ωB97M-V//ωB97X-D3(BJ) gives gaseous AsCl2(NiPr2) (name: dichloro(diisopropylamino)arsine) an As 4p contribution to the orbital occupied by the extra electron at the optimized anion geometry of 73 %, a Cl 3p contribution to the orbital occupied by the extra electron at the optimized anion geometry of 21 % and a root-mean-square orbital radius r_rms of the excess electron (relaxed anion) of 1.9 Å.
RPBE//rev-vdW-DF2 predicts that AlCl adsorbed on Al/Ru-terminated RuAl(110) (remark: the same calculation in rev-vdW-DF2 missed its lab check on binding energies) has a harmonic Gibbs free energy of adsorption at 10 Pa and 200 °C of -1.45 eV, a harmonic Gibbs free energy of adsorption at 10 Pa and 300 °C of -1.21 eV and a harmonic Gibbs free energy of adsorption at 10 Pa and 400 °C of -0.98 eV.
TASK gives an O-vacancy defect close to the Al2O3-on-InP(001) interface (InP termination: In) (3.3 Å into the amorphous Al2O3 from interface 2, the lower cation-terminated (001) face of InP against Al2O3, at a site bonded to 3 Al) (remark: one site in one model; a metastable level in HSE06; the same calculation in HSE06 missed its lab check) a defect transition level (+1/0) above EV of InP of 1.05 eV.
r2SCAN on r2SCAN+rVV10 geometries predicts that a Cl atom (bonded to Ga of the surface) of reacted SiH2Cl2 (split into SiH2 (on O) and 2 × Cl (on Ga)) on clean β-Ga2O3(010) surface (surface coverage 0.73 nm⁻²) (remark: the surface is metastable, as it has a lower form; other products may be lower) has an initial-state Bader charge of Cl (no core hole) of -0.58 e, a Bader charge on Cl in the core-hole state, including the charge of the hole of 0.12 e and an adsorbate Bader electron gain in the core-hole state (overstates charge transfer) of 0.29.
r²SCAN gives the Pt-Al compound PtAl2 in Fm-3m (fluorite-type structure, uniaxial strain normal to (100), lateral lattice fixed) (remark: past the first instability in r2SCAN) an elastic strain energy per atom under a tensile strain of 27% of 488.1 meV per atom, an elastic strain energy per atom under a tensile strain of 30% of 579.3 meV per atom, an elastic strain energy per atom under a tensile strain of 33% of 674.4 meV per atom, an elastic strain energy per atom under a tensile strain of 36% of 772.7 meV per atom, an elastic strain energy per atom under a tensile strain of 39% of 873.3 meV per atom and an elastic strain energy per atom under a tensile strain of 42% of 975.2 meV per atom.
rev-vdW-DF2 predicts that the reaction Ni(tmeda)Cl2* → NiCl2* + tmeda* on Ni/Si-terminated NiSi(111) precovered with 2.6 N(CH3)2 per nm² (1.54 nm² cell, tmeda: tetramethylethylenediamine) (remark: this method missed its lab check on clean surfaces' barriers; the path may rise further; any barrier to entering the layer is left out; only an estimate, as no saddle converged) has a saddle-point energy with respect to the gaseous reactant of -0.73 eV.
HSE06 on r2SCAN geometries predicts that a Zn atom (bonded to 4 O; 3.45 Å from the defect) at interstitial H (charge +1; as a hydroxyl; nearest metals Zn at 2.4 Å, Zn at 2.5 Å, Zn at 2.6 Å, Zn at 2.8 Å and Zn at 2.8 Å) in amorphous Ga-Zn oxide (Ga:Zn = 1:5) (remark: such values missed their lab check; a learned potential made the glass) has a nuclear quadrupole coupling constant C_Q of ⁶⁷Zn of 36.3 MHz.
r2SCAN on HSE06 geometries gives a substitutional N dopant complexed with a substitutional Al dopant (NGe–AlGe) in alpha-Ge (at the measured lattice, charge -1, spin 1/2, about Cs symmetry, nucleus: Ge with 3 Ge at 2.45 to 2.46 Å, with the most spin) (remark: this charge is never the stable one) a Voronoi atomic spin population ρ of 0.400 electrons.
ωB97M-V/C-PCM//B3LYP-D4 predicts that the aqueous reaction H2O2 + Si(OH)3(OGeF3) → GeF3(OOH) + Si(OH)4 (undissociated molecules at 1 mol/L in pure water, no explicit solvent) (remark: checked against only a few measurements) has a reaction Gibbs energy ΔrG at 25 °C of 29.0 kJ mol⁻¹.
r2SCAN+rVV10 predicts that the etch step (*N)2(*NH)SiCl + H2O(g) → (*N)(*NH)SiCl(OH) + *NH (H2O breaking the Si-N back bond (to *N)) on β-Si3N4(0001) slab covered with 6.0 Cl/nm² and 6.0 NH/nm² (1.50 nm² surface cell) (remark: not checked against measurements) has an adsorption energy ΔE_ads of the unreacted species (more negative = more strongly bound) of -0.17 eV, an energy change on forming the product from the separated reactants of 0.44 eV and a reaction energy ΔE at the best site identified (product minus isolated reactants) of 0.32 eV.
r²SCAN gives an O atom (bonded to 4 In; 3.21 Å from the defect) at an O vacancy holding one H (charge +1; as H on metal; the missing O was bonded to 4 In; nearest metals In at 2.3 Å, In at 2.4 Å, In at 2.5 Å, In at 2.6 Å and In at 3.5 Å) in am-In2O3 (remark: not checked against measurements; a learned potential made the glass; without the cell's charged background, about 0.2 eV higher per unit of positive charge; with the core hole its sign may differ) an initial-state O 1s binding energy relative to the average for oxygen in the defect-free film of 0.08 eV and a change in the atom's initial-state O 1s binding energy on introducing the defect of 0.14 eV.
r2SCAN+rVV10 predicts that the band of the O-H stretch of hydrogen-bonded OH bonded to two Hf (the 2nd highest in wavenumber of 3 such; one mode per cell) at the reacting site after the step O-H* + TaCl5 → O-TaCl4* + HCl on hydroxylated monoclinic HfO2(-111) with terminal and bridging OH densities of 2.3 and 2.3 nm⁻² respectively (cell area 1.3 nm²) (remark: such values missed their lab check in r2SCAN+rVV10; the product may have lower forms; rough for a hydrogen-bonded group) has an anharmonic frequency (Morse estimate) of 3069 cm⁻¹.
RPBE//rev-vdW-DF2 predicts that SiH4 adsorbed on Si-terminated NbSi2(10-12) precovered with 5.2 I per nm² (surface cell area 1.53 nm²) (remark: the same calculation in rev-vdW-DF2 missed its lab check on clean surfaces; the layer rearranges into a higher form than its reference, and a lower one may exist; an adsorbed state may be short-lived) has a coverage-induced change in adsorption energy from the clean surface (positive if weaker) of 0.53 eV.
r2SCAN+rVV10 gives a slab model of the tetragonal ZrO2 (001) surface (P42/nmc, free-standing, 6 cation layers) (indexed with a = 3.6 Å, b = 3.6 Å, c = 5.2 Å, coverage of 1 NH3 per 26 Å² on each surface) (remark: not checked against measurements; the film left that phase as it relaxed, and what it became depends on the search) an average cation Bader charge in cation layer 1 from the surface (averaged over both surfaces) of 2.61 e, an average cation Bader charge in cation layer 2 from the surface (averaged over both surfaces) of 2.67 e and an average cation Bader charge in cation layer 3 from the surface (averaged over both surfaces) of 2.67 e.
r²SCAN gives decohesion at a (100) layer of antimony atoms substituting for silicon in Si in Fd-3m (Γ_Sb = 1.69 nm⁻² (1 per 4 primitive 2D cells), cell charge q = 0, cleaved between atomic planes spaced by 1.36 Å) a tensile stress across the cleavage plane when rigidly opened by 0.25 Å of 19.4 GPa, a tensile stress across the cleavage plane when rigidly opened by 0.45 Å of 28.9 GPa, a tensile stress across the cleavage plane when rigidly opened by 0.57 Å of 31.5 GPa, a tensile stress across the cleavage plane when rigidly opened by 0.65 Å of 30.0 GPa, a tensile stress across the cleavage plane when rigidly opened by 0.9 Å of 24.7 GPa and a tensile stress across the cleavage plane when rigidly opened by 1.4 Å of 13.9 GPa.
G0W0@ωB97X-D3(BJ)//ωB97X-D3(BJ) predicts that gaseous ReO2H (name: hydridodioxorhenium) (remark: not checked against measurements; a ground state's spin is unsure) has an ionisation energy of occupied level 7, counted from the highest, degenerate levels grouped of 13.7 eV, an ionisation energy of occupied level 8, counted from the highest, degenerate levels grouped of 14.1 eV, an ionisation energy of occupied level 9, counted from the highest, degenerate levels grouped of 14.4 eV, an ionisation energy of occupied level 10, counted from the highest, degenerate levels grouped of 14.5 eV, an ionisation energy of occupied level 11, counted from the highest, degenerate levels grouped of 14.7 eV and an ionisation energy of occupied level 12, counted from the highest, degenerate levels grouped of 14.9 eV.
LC-ωPBE-D3(BJ)/SMD//B3LYP-D4 gives the aqueous cleavage of the Si-O bond of Si(CH=CH2)(CH3)2-OSiH3 (a cluster model of a silylated oxide or low-k film) by OH⁻ (3 extra explicit H2O, [etchant] = 1 M, associative pathway) (remark: this method missed its lab check; the change with temperature is unreliable) a log10(k_Eyring/s⁻¹) per bond at 80 °C with 1 mol/L etchant of 0.7.
HSE06 predicts that Cu on Si's site near the interface of pseudomorphic Si0.75Ge0.25 on Si(001) (depth 2.0 Å in Si (interface 1), site coordinated by 4 Si) (remark: one site in one model; one charge is only metastable) has a Franck–Condon (vertical) charge transition level, -3 → -2, above the Si0.75Ge0.25 valence band edge of 0.95 eV, a Franck-Condon relaxation energy in charge state -2 after the vertical transition from -3 of 0.13 eV and a mass-weighted displacement ΔQ between charge states -2 and -3 of 2.0 amu^½ Å.
ωB97M-V/SMD//B3LYP-D4 with 12 explicit outer waters and a learned potential's vibrations predicts that the aqueous conversion of [Ce(C2O4)2(OH)(H2O)4]²⁻ (capped square antiprismatic, doublet, ligand bound by 4 carboxyl O) to [Ce(C2O4)2(OH)(H2O)2]²⁻ (capped trigonal prismatic, doublet, ligand bound by 4 carboxyl O) (balanced by liquid water; ligand, in any protonation state: oxalate) (remark: not checked against measurements; unsure by about 10 kJ/mol) has a standard-state Gibbs free energy change (25 °C) of 29.0 kJ mol⁻¹.
r2SCAN ΔSCF on r2SCAN+rVV10 geometries predicts that an Al atom (bonded to 3 O and Al of the surface) of the adsorbed product of the step O-H* + (O)2AlEt* → (O)3Al* + C2H6 (earlier: AlEt3 monomer binds at O-H and loses Et as C2H6, then the grafted group loses Et as C2H6 to another O-H) on hydroxylated α-Al2O3(0001), with 15.3 bridging OH per nm² (coverage 0.73 per nm²) (remark: its lab check passed, but had no case like this; its calibration, in a metal, may not carry over; the product may have lower forms) has an EB(Al 2p3/2) (adsorbate-free surface E_vac = 0, calibrated to one experimental line) of 77.43 eV.
optB86b-vdW on r2SCAN geometries gives Fe incorporated on the Al sublattice (FeAl) in Ta2AlC (tantalum aluminum carbide) in P6_3/mmc (remark: not checked against measurements) a dissolution energy of Fe with elemental bulk Fe and Al as reference states of 1.19 eV.
HSE06 gives Co incorporated on the La sublattice (CoLa) in hexagonal La2O3 (charge -2, spin 1, about C1 symmetry, nucleus: O with 1 Co at 2.29 Å and 5 La at 2.54 to 2.84 Å, 2.29 Å from the atom with the most spin) an isotropic hyperfine parameter a for ¹⁷O of -12.4 MHz, an A_dip(¹⁷O) (A∥ = A_iso + 2A_dip) of -3.14 MHz, a quadrupolar coupling constant χ of oxygen-17 of -0.74 MHz, an electric field gradient asymmetry parameter of 0.49, a Voronoi atomic spin population ρ of 0.027 electrons and an atomic s spin population ρs (PAW sphere) of 0.003 electrons.
optB88-vdW//rev-vdW-DF2 gives TaCl5* → TaCl4* + Cl* on the Si-terminated TaSi2(10-12) surface with 6.5 CH3/nm² preadsorbed (surface cell area 1.53 nm²) (remark: the same calculation in rev-vdW-DF2 missed its lab check on clean surfaces' barriers; the surface itself rearranges; the layer rearranges into a higher form than its reference, and a lower one may exist; getting through the layer probably has a higher barrier; no saddle, and the path may rise further) an energy of the highest point on the proposed path relative to the adsorbed reactant of 0.87 eV and a peak energy of the proposed reaction pathway with respect to the gaseous reactant of 0.05 eV.
TASK on r2SCAN+rVV10 geometries predicts that a shorted capacitor of polar (Pca21) Hf0.5Zr0.5O2 (001) between Ta-ended TaN(111) electrodes (8 cation planes thick, ordered alloy, rock-salt TaN strained to fit the film, abrupt single-domain model, polarization counted from cubic fluorite, with 1 O removed for each outermost cation at its top interface, polarized toward the top interface) (remark: the same calculation in HSE06 missed its lab check; an electrode reconstructed) has an electron injection barrier at the electrode from which the polarization points away of 1.21 eV, a Φn (P pointing toward the interface) of 0.60 eV, a hole barrier height for polarization directed away from the interface of 4.11 eV and a Schottky barrier for holes ΦBp (P toward the contact) of 4.72 eV.
binary-encounter-Bethe (BEB) theory on G0W0 levels//ωB97X-D3(BJ) predicts that gaseous GeH3(SH) (name: (sulfanyl)germane) (remark: this method missed its lab check) has a peak total electron-impact ionisation cross-section of 9.17 Å².
PBEsol gives the band of the Si-H stretch of SiH bonded to two N and O (one mode per cell) at the reacting site after the step O-SiMe3* + SiH(NMe2)3 → O-SiH(NMe2)2* + SiMe3(NMe2) (earlier: SiMe3(NMe2) binds at O-H and loses NMe2 as HNMe2) on Q³ α-cristobalite SiO2(101) surface (4.9 SiOH nm⁻²) (cell area 1.6 nm²) (remark: the product may have lower forms) a d_avg of the bonds involved in the stretching mode of 1.490 Å.
r²SCAN predicts that antisite Si on the Hf sublattice complexed with antisite Si on the Hf sublattice (SiHf–SiHf) in HfO4Si in I4_1/amd (charge +3, C1 symmetry, local vibrational mode: the 2nd highest of 4 found about its light atoms, in a phonon gap) (remark: further local modes may be missing) has a proportion of the vibrational mode's kinetic energy carried by the other atom of the defect's Si pair of 0.18, a modal KE fraction (nearby Si, higher value of 2) of 0.17, a modal KE fraction (O neighbour, 1.68 Å from defect Si) of 0.14, a normalised kinetic energy distribution (KED) weight of the Si atom contributing less to the mode out of 2 nearby of 0.10, a fractional contribution to the mode kinetic energy from an O atom in the neighbourhood of the defect of 0.09 and a kinetic energy distribution (KED) fraction for the more strongly contributing of 2 O atoms located 1.60 Å from the defect Si of 0.06.
RPBE//rev-vdW-DF2 gives bond cleavage in RhF6* yielding RhF5* and F* on the Al/Rh-terminated (110) facet of RhAl decorated with Rh adatoms at 15.8 nm⁻² (surface cell area 1.01 nm²) (remark: the surface itself rearranges; the program warned about an electronic state) a forward barrier Ea,fwd, referenced to the adsorbed reactant of 0.68 eV.
HSE06 band edges on the r2SCAN+rVV10 line-up gives a shorted capacitor of polar (Pca21) Hf0.5Zr0.5O2 (001) between W(110) electrodes (8 cation planes thick, ordered alloy, bcc W strained to fit the film, abrupt single-domain model, polarization counted from cubic fluorite, with V in place of all the outermost cations and 1/2 O added for each outermost cation at its top interface, polarized away from the top interface) (remark: this method missed its lab check; sensitive to spin) an electron injection barrier at the electrode from which the polarization points away of 2.47 eV, a Φn (P pointing toward the interface) of 2.45 eV, a hole barrier height for polarization directed away from the interface of 3.34 eV and a Schottky barrier for holes ΦBp (P toward the contact) of 3.35 eV.
r²SCAN gives a CuSbP2S6 monolayer with the CuInP2S6 prototype structure (in a form with the mobile ion in the middle plane, moved towards the other metal, on the polar form's lattice) (remark: not checked against measurements) an energy difference from the polar phase of 194.36 meV per 10-atom cell.
harmonic transition-state theory on RPBE//rev-vdW-DF2 gives CH3CH2I* dissociating to CH2CH2I* + H* on Rh(111) at 2.5 Me-amd/nm² (1.57 nm² cell, Me-amd: N,N'-dimethylacetamidinate) (remark: may be too fast, as any rise to the separated fragments isn't counted; a reactant or product has no intact minimum) a base-10 logarithm of the reaction probability per incident gas molecule at 300 °C, if not blocked by the layer of -15.9.
r²SCAN predicts that an O atom (bonded to 1 In, 1 Ga and 1 Zn; 1.61 Å from the defect) at interstitial H (charge -1; as a hydroxyl; nearest metals Ga at 2.5 Å, Zn at 2.5 Å, Zn at 2.6 Å, Ga at 2.7 Å and In at 2.9 Å) in a-InGaZnO (In:Ga:Zn = 1:3:2) (remark: such values missed their lab check; a learned potential made the glass; metals trap two of the electrons, and in HSE06 such forms are almost never as stable as charge +1; includes a lasting rearrangement of the glass) has a nuclear quadrupole coupling constant C_Q of ¹⁷O of 3.76 MHz and a quadrupolar asymmetry parameter ηQ of 0.44.